DFT results

compound  space group  system  theory  remark  result
In2AlAs3  C2  -  hybrid DFT (HSE06)  -  closest atom–atom distance 2.473 Å
USi3(1 1 1) surface  Pm-3m  thickness t = 11.5 Å  LDA+SOC  -  DOS near E_F (about ±0.2 eV) 1.285 states/eV per atom
BaZnO2(1 0 0) surface  Pna2_1  thickness t = 9.5 Å  HISS  doubtful: it includes the strain energy of another functional's geometry  E_surf 0.51 J/m^2
RbTlAu2I4  I222  -  optB88-vdW  doubtful  directionally averaged hole effective mass (harmonic mean) 1.367 m_0
Mg2BiN  R-3m  -  DFT (r2SCAN)  -  lattice parameter along the a axis 3.305 Å; c lattice constant 22.22 Å
FePd8CuNi  Cm  -  PET-OMat-S (machine-learned potential)  -  Voigt–Reuss–Hill shear modulus 55.31 GPa; E_VRH 146.6 GPa; maximum phonon frequency at Γ (simulation cell) 209.1 cm^-1; E_mix (ref. FePd8Cu2 and FePd8Ni2, both C2/m) 2.978 meV atom⁻¹; Voigt-Reuss-Hill Poisson ratio ν_VRH 0.325; v_L (polycrystal) 4.446 km s⁻¹
AgZn3InS5  P1  Te substituting for S (site 5 of 10), 1 in 20  hybrid DFT (HSE06)  -  computed largest eigenvalue gap in the neighborhood of the Fermi level 2.302 eV; computed ε(lowest unoccupied) − ε(highest occupied) 2.302 eV
Mo2FeB2  P4/mbm  Ga substituting for B, 1 in 12  BEEF-vdW  -  DOS near E_F (about ±0.4 eV) 0.573 states/eV per atom; spin polarization ratio near the Fermi energy -16.71 %; total spin moment m_s of the cell 11.69 Bohr magnetons; maximum spin magnetic moment on a single atom 1.862 Bohr magnetons